{"compound": "W at the Σ3 [1-10] symmetric tilt grain boundary with (111) boundary plane in bcc Mo", "system": "substituting for Mo, 2.91 solute atoms per nm²", "method": "r2SCAN + Landauer transport", "remark": "this method missed its lab check on pure metals' clean boundaries; the solute hardly binds there; the solute's site lies off the boundary plane; may not be converged", "solute-induced increase in specific grain boundary resistance [fΩ m²]": 0.011, "area-normalized resistance [fΩ m²]": 0.797, "average reflection probability R [%]": 49.1, "area-normalized Landauer conductance [×10¹⁵ S/m²]": 0.6159}
{"compound": "Sc at the Σ5 (310)[001] symmetric tilt grain boundary in fcc Cu", "system": "substituting for Cu, 4.95 solute atoms per nm²", "method": "PBEsol + Landauer transport", "remark": "the same calculation in r2SCAN missed its lab check on pure metals' clean boundaries; may not be converged", "solute-induced increase in specific grain boundary resistance [fΩ m²]": 0.187, "area-normalized resistance [fΩ m²]": 0.338, "average reflection probability R [%]": 28.0, "area-normalized Landauer conductance [×10¹⁵ S/m²]": 0.8273}
{"compound": "Mo at the symmetric (20-21)[1-210] tilt GB in Ru (hcp)", "system": "substituting for Ru, 1.39 solute atoms per nm²", "method": "LAK + Landauer transport", "remark": "the same calculation in r2SCAN missed its lab check on pure metals' clean boundaries; may not be converged", "solute-induced increase in specific grain boundary resistance [fΩ m²]": 0.053, "area-normalized resistance [fΩ m²]": 0.520, "average reflection probability R [%]": 43.9, "area-normalized Landauer conductance [×10¹⁵ S/m²]": 0.8444}
{"compound": "Al-site Cu in the Σ5 (310)/[001] symmetric tilt GB of RuAl with the CsCl structure", "system": "1.18 solute atoms per nm²", "method": "PBEsol + Landauer transport", "remark": "the same calculation in r2SCAN missed its lab check on pure metals' clean boundaries; may not be converged", "solute-induced increase in specific grain boundary resistance [fΩ m²]": 0.040, "area-normalized resistance [fΩ m²]": 2.29, "average reflection probability R [%]": 75.0, "area-normalized Landauer conductance [×10¹⁵ S/m²]": 0.3277}
{"compound": "C at the Σ5 [001] symmetric tilt grain boundary with (210) boundary plane in fcc Rh", "system": "interstitial, 3.1 solute atoms per nm²", "method": "PBEsol + Landauer transport", "remark": "the same calculation in r2SCAN missed its lab check on pure metals' clean boundaries", "solute-induced increase in specific grain boundary resistance [fΩ m²]": 0.067, "area-normalized resistance [fΩ m²]": 0.384, "average reflection probability R [%]": 47.4, "area-normalized Landauer conductance [×10¹⁵ S/m²]": 1.233}